Simulation summary

K2PbP4O12 in I-4
functional: HSE06
computed band gap E_g: 6.7 eV

SnI2 in P-3m1
functional: r²SCAN+rVV10
average electron effective mass: 0.36 mₑ

LiOH in I4_1/acd
functional: HSE06
magnetic moment: 0.0 Bohr magnetons per atom

LiGe2N3 in Cmc2_1
functional: r²SCAN+rVV10 with independent particles and HSE06's gap, at 589 nm
birefringence at 589 nm (if below the direct band gap): 0.030
index of refraction at λ = 589 nm (if hν is below the direct bandgap): 2.17

Ca2ThS3 in P-3m1, wavelength: 633, thickness: 200
functional: PBEsol, for the best-conducting or the mean polarisation
remark: above a zero of ε1 at 1.77 eV that is too damped to count
lowest plasmon energy (best-conducting or mean polarization): 11.66 eV

LiSrAlSb2 in I-4m2
functional: r²SCAN+rVV10
formation energy per atom: -0.7 eV/atom

Na2(BF4)F in P2_1/c, spin-restricted
functional: r²SCAN+rVV10
formation energy per atom: -3.1 eV/atom

MoPt in Pmma
functional: PBEsol with the coupling to phonons
Sommerfeld coefficient: 6.29 mJ/(mol K²)

geikielite (MgTiO3) in R-3, temperature: 300, grain: 20
functional: Boltzmann equation in PET-MAD, on a structure that the potential relaxed and DFT didn't
relative coherence contribution to the lattice thermal conductivity at 300 K (BTE, machine-learned potential): 5 %
Γ_4ph/Γ_total of heat-carrying modes (300 K, BTE, ML potential): 5 %
phonon mean free path at 50% cumulative lattice thermal conductivity at 300 K (BTE, machine-learning potential): 38.5 nm
average lattice thermal conductivity at 300 K for a grain size of 20 nm (BTE, machine-learning potential): 5.29 W/mK

BaCu2In in R-3m
functional: PBEsol
density ρ: 6.50 g cm⁻³
N(E_F): 0.57 per eV per atom

KSn2I5 in I4/mcm
functional: r²SCAN+rVV10
energy separation to the next band at the valence band maximum: 0.22 eV
smallest splitting between the lowest and next conduction bands near the conduction band minimum: 0.62 eV
smallest separation ΔE_min to the next band for near-edge hole states: 0.00 eV

Na2LiGa3Te6 in I-42d
functional: an optimally tuned hybrid (PBE-based, with a spin-orbit correction)
computed energy difference ΔE_g between the smallest direct and fundamental band gaps using the optimally tuned (OT) hybrid: 0.00 eV

PbBiScSe4 in P2/m
functional: r²SCAN+rVV10
density ρ: 6.34 g cm⁻³
energy relative to competing phases: 52 meV atom⁻¹
E_coh per atom: 3.95 eV/atom

YZnSi in P6_3/mmc
functional: r²SCAN+rVV10, from the optical spectrum
plasma frequency ω_p of the free electrons: 4.40 eV

YSe in P-6m2
functional: r2SCAN
magnetic moment: 0.4 Bohr magnetons per atom

CsCuO in Cmcm
functional: a calculation of effective masses (r²SCAN on HSE06's structure, without spin-orbit coupling)
average hole effective mass (r2SCAN): 1.00 mₑ
electron density-of-states effective mass: 2.36 mₑ
lightest principal electron mass: 0.55 mₑ
effective electron mass m_n* in the direction of largest mass: 2.40 mₑ
CB to CB+1 separation ΔE at the CBM k-point: 0.56 eV
DOS effective mass m_d* for holes: 2.52 mₑ

ordered GeI0.5Cl1.5 in Cm
functional: evGW0 from r²SCAN
minimum vertical QP gap in eigenvalue-only self-consistent GW with fixed W (evGW0): 2.75 eV

BaMgS4 in P2_1/c
functional: r2SCAN
magnetic moment: 0.0 Bohr magnetons per atom

NbO2 in Pbcn, wavelength: 633, thickness: 200
functional: PBEsol
lowest plasma energy ħω_p over all polarisations: 1.68 eV
ratio of the second-largest to the largest principal plasma energy: 0.67
transparency bandwidth above the lowest plasmon energy: 0.71 eV
reflectivity R(λ = 633 nm): 44 %
localized surface plasmon resonance quality factor −ε_1/ε_2 at 633 nm: 0.47
lightness index L*: 64

ScHfAsTe2 in R3m
functional: r2SCAN
smallest principal value of the phonon-limited resistivity tensor at 300 K: 55.10 μΩ-cm
ratio of the resistivity along the least conductive direction to that along the most conductive: 2.66
ρ_ph(77 K) from Ziman's formula with r2SCAN: 11.46 μΩ-cm
r2SCAN relative temperature coefficient of the electron-phonon resistivity, d(ln ρ)/dT, at 300 K: 0.36 % per K
Drude momentum relaxation time at T = 300 K calculated with r²SCAN: 14.4 fs
intraband plasma energy at the r2SCAN level: 2.21 eV

HfBr2Cl2 in P2/c
functional: r²SCAN+rVV10
ε(0): 6

Rb2ThF6 in P-62m
functional: r2SCAN
magnetic moment: 0.0 Bohr magnetons per atom

Ba2Cd in I4/mmm
functional: r2SCAN
formation energy per atom: -0.3 eV/atom

TcSiP in Cmc21
functional: r2SCAN
magnetic moment: 0.0 Bohr magnetons per atom

K2TiNiAs2 in P-4m2
functional: r²SCAN+rVV10
cell volume per atom: 23 Å3/atom

In3Se2Cl5 in R3
functional: r²SCAN+rVV10
cell volume per atom: 27 Å3/atom

Ca(SCN)2 in C2/c
functional: r2SCAN
density ρ: 2.14 g cm⁻³
energy relative to competing phases: 193 meV atom⁻¹
E_coh per atom: 5.20 eV/atom

PbSb2O6-type CaSb2O6, carriers: electrons
functional: PBEsol, with the gap widened to HSE06's
high-frequency dielectric constant with the band gap corrected to the HSE06 value: 3.1
static dielectric constant with the band gap corrected to the HSE06 value: 9.0

Cs2Te in Pnma
functional: a calculation of effective masses (r²SCAN on HSE06+D3's structure, without spin-orbit coupling)
direction-averaged hole mass: 1.42 mₑ
electron density-of-states effective mass: 0.35 mₑ
lightest principal electron mass: 0.31 mₑ
effective electron mass m_n* in the direction of largest mass: 0.51 mₑ
CB to CB+1 separation ΔE at the CBM k-point: 0.19 eV
DOS effective mass m_d* for holes: 1.79 mₑ

NO3Br in P21
functional: BSE on r²SCAN
linear dichroism in N K-edge XAS: 12.362 Mb
energy of the first N K-edge peak below the conduction band minimum (BSE): 5.6 eV

La3Ir2C2I2 in Immm
functional: r²SCAN+rVV10
formation energy per atom: -0.9 eV/atom

pyrochlore Sm2Hf2O7
functional: r2SCAN
cell volume per atom: 13 Å3/atom